Simulation summary

alpha-NaVO$_{3}$ by r2SCAN → modulus of rigidity 20.7 GPa, E-modulus 52 GPa
VMo4AlC4 (P3m1) by r2SCAN → modulus of rigidity 118 GPa, E-modulus 304 GPa
tetragonal RbAlF$_{4}$ (P4/mbm) by r²SCAN+rVV10 → modulus of rigidity 39 GPa, E-modulus 96 GPa
rhombohedral ScTiC$_{2}$ (R-3m) by PBE → modulus of rigidity 118 GPa, E-modulus 295 GPa
LaIr3 (R-3m) by r2SCAN → modulus of rigidity 45 GPa, E-modulus 126 GPa
NaMg2B2 (P63/mmc) by r2SCAN → modulus of rigidity 31 GPa, E-modulus 79 GPa
rhombohedral Hf$_{2}$Cu$_{5}$In (R-3m) by r2SCAN → modulus of rigidity 43 GPa, E-modulus 116 GPa
VRh3 (Pm-3m) by r2SCAN → modulus of rigidity 170.5 GPa, E-modulus 425 GPa
BaReO4Cl (Pmn21) by r²SCAN+rVV10 → modulus of rigidity 20 GPa, E-modulus 53 GPa
hexagonal YCuGe (P6$_{3}$/mmc) by r2SCAN → modulus of rigidity 57 GPa, E-modulus 142 GPa
monoclinic TlSbSe$_{2}$ (P2$_{1}$/m) by r²SCAN+rVV10 → modulus of rigidity 15 GPa, E-modulus 39 GPa
hexagonal ScNi$_{2}$Ga (P6$_{3}$/mmc) by PBE → modulus of rigidity 43.8 GPa, E-modulus 117 GPa
monoclinic Rb$_{2}$MgSb$_{4}$O$_{12}$ (C2/m) by r²SCAN+rVV10 → modulus of rigidity 25.4 GPa, E-modulus 66.5 GPa
tetragonal EuMg$_{3}$SiN$_{4}$ (I4$_{1}$/a) by r2SCAN → modulus of rigidity 78 GPa, E-modulus 195 GPa
cubic LiLuCd$_{2}$ (Fm-3m) by r2SCAN → modulus of rigidity 12.8 GPa, E-modulus 35 GPa
tetragonal YFe$_{2}$Ge$_{2}$ (I4/mmm) by r2SCAN → modulus of rigidity 58 GPa, E-modulus 148 GPa